Compound  Symmetry  System  Theory  Remark  Result
GaAlSb<sub>2</sub>  P-4m2  -  GGA-PBE  -  unit cell dimension a 4.401 angstrom; lattice parameter c 6.221 angstrom; density 4.688 g/cc; mean distance to the closest neighbouring atom 2.695 angstrom; average bond length from Sb to its 4 closest atoms 2.695 angstrom
elpasolite Rb<sub>2</sub>NaFeF<sub>6</sub>  -  -  GGA-PBE  -  maximum atom-resolved spin moment 4.152 Bohr magnetons
NbWSe<sub>3</sub>S  Cm  -  PET-MAD-S 1.6 (machine-learned potential)  doubtful: it includes the strain energy of another functional's geometry  E<sub>f</sub> -0.86 eV/atom
WAl<sub>4</sub>  P1  neutral W<sub>Al</sub> center (site 6 of 7), calculated in a cell of 30 atoms  DFT-LDA  -  density of electronic states g(E) within roughly 0.4 eV on either side of the Fermi level 0.321 states/eV per atom
manganosite (MnO)  -  (001) surface, 11.1 Å thick film  DFT-LDA  not the ground state  density of electronic states g(E) within roughly 0.2 eV on either side of the Fermi level 0.308 states/eV per atom; spin polarization near the Fermi level 40.34 %; maximum atom-resolved spin moment 4.772 Bohr magnetons
ThPb  R-3m  (11-20) surface, 8.7 Å thick film  r²SCAN  -  vacuum work function 3.16 eV
wurtzite-derived ZnSiN<sub>2</sub>  -  (010) surface, 12.6 Å thick film  PBE+D3(BJ)  -  E<sub>vac</sub> − E<sub>CBM</sub> 3.40 eV
HfTiO<sub>4</sub>  C2/m  (100) surface, 10.0 Å thick film  GGA-PBEsol  -  surface formation energy 1.27 J/m²